Computed values

Q: What does hybrid DFT (HSE06) give for Mo on V's site in brannerite-type ZnV2O6 (C2/m) (remark: further charges may be stable)?
A: The (+1/0) CTL above the VBM is 2.85 eV and the (+1/0) CTL below the CBM is 0.97 eV.

Task: estimate the hybrid DFT (HSE06) result for H at an interstitial site (Hᵢ) in CdGeAsP (I2₁2₁2₁, no. 24).
Answer: (+1/0) CTL above the VBM 1.05 eV and (+1/0) CTL below the CBM 0.00 eV

Q: What does r²SCAN with HSE06 band edges give for Si vacancy in diopside (CaMgSi2O6) (C2/c)?
A: The (+2/+1) CTL above the VBM is 0.76 eV, the (+2/+1) CTL below the CBM is 6.25 eV, the (+1/0) CTL above the VBM is 1.88 eV, the (+1/0) CTL below the CBM is 5.13 eV, the (0/-1) CTL above the VBM is 2.44 eV and the (0/-1) CTL below the CBM is 4.57 eV.

Task: estimate the DD-RSH-CAM result for a K self-interstitial (Kᵢ) in KGeH₃ (P2₁/m, no. 11).
Answer: (+1/0) CTL above the VBM 3.94 eV and (+1/0) CTL below the CBM 0.18 eV

Q: What does hybrid DFT (HSE06) give for In on Cd's site in AgCd2InS4 (I-42m)?
A: The (+1/0) CTL above the VBM is 1.74 eV and the (+1/0) CTL below the CBM is 0.03 eV.

Q: What does hybrid DFT (HSE06) give for interstitial Cu in delafossite CuInO2 (R-3m)?
A: The (+1/0) CTL above the VBM is 1.59 eV and the (+1/0) CTL below the CBM is 0.10 eV.

Q: What does hybrid DFT (HSE06) give for Mn on the Cu site (Mn_Cu) in CaCuSF (P4/nmm, no. 129)?
A: The (+1/0) CTL above the VBM is 2.35 eV and the (+1/0) CTL below the CBM is 0.54 eV.

Task: estimate the r²SCAN with HSE06 band edges result for Sn on the Nb site (Sn_Nb) in trigonal LiNbO₃ (remark: further charges may be stable).
Answer: (+3/0) CTL above the VBM 0.96 eV and (+3/0) CTL below the CBM 4.07 eV

Task: estimate the DD-RSH-CAM result for a vacancy on the Cu sublattice (V_Cu) in LaCuOSe (P4/nmm, no. 129).
Answer: (0/-1) CTL above the VBM 0.04 eV and (0/-1) CTL below the CBM 3.26 eV

Task: estimate the hybrid DFT (HSE06) result for a Bi self-interstitial (Biᵢ) in BaMg₅Bi₄ (P3̄m1, no. 164).
Answer: (+1/0) CTL above the VBM 0.45 eV, (+1/0) CTL below the CBM 0.14 eV, (0/-1) CTL above the VBM 0.55 eV and (0/-1) CTL below the CBM 0.04 eV

Task: estimate the hybrid DFT (HSE06) result for H at an interstitial site (Hᵢ) in MgAl₂SiN₄ (I4̄2m, no. 121).
Answer: (+1/-1) CTL above the VBM 3.25 eV and (+1/-1) CTL below the CBM 1.23 eV

Task: estimate the r²SCAN with HSE06 band edges result for Al on Sc's site in ScF3 (Pm-3m).
Answer: (+1/0) CTL above the VBM 2.15 eV and (+1/0) CTL below the CBM 6.65 eV

Q: What does r²SCAN with HSE06 band edges give for Li on Mg's site in Mg2SnGeP4 (I-4) (site 2c at 0 0.5 0.25)?
A: The (0/-1) CTL above the VBM is 0.10 eV and the (0/-1) CTL below the CBM is 2.17 eV.

Task: estimate the hybrid DFT (HSE06) result for a vacancy on the C sublattice (V_C) in TmAl₃C₃ (P6₃/mmc, no. 194) (site 4f at 1/3 2/3 0.09) (remark: further charges may be stable; 4f levels left out).
Answer: (+2/+1) CTL above the VBM 0.69 eV, (+2/+1) CTL below the CBM 0.00 eV, (+1/0) CTL above the VBM 0.69 eV and (+1/0) CTL below the CBM 0.00 eV

Task: estimate the r²SCAN with HSE06 band edges result for a vacancy on the W sublattice (V_W) in Sr₃WN₄ (Pmn2₁, no. 31).
Answer: (0/-1) CTL above the VBM 2.38 eV and (0/-1) CTL below the CBM 0.74 eV

Q: What does hybrid DFT (HSE06) give for an In self-interstitial (Inᵢ) in InNbO₄ (C2/m, no. 12)?
A: The (+3/+1) CTL above the VBM is 2.71 eV and the (+3/+1) CTL below the CBM is 2.35 eV.